Computed values

formula & system & theory & remark & initial-state Ga 2p binding-energy shift with respect to the pristine crystal [eV] \\
\hline
zinc-blende gallium(III) arsenide & Be incorporated on the Ga sublattice neighboring a Ga antisite on the As site, charge -1, atom: Ga with 3 Ga at 2.38 Å, part of the defect & r2SCAN ΔSCF & such values missed their lab check, which had only other elements; one k-point can split like atoms by about 0.3 eV & -0.80 \\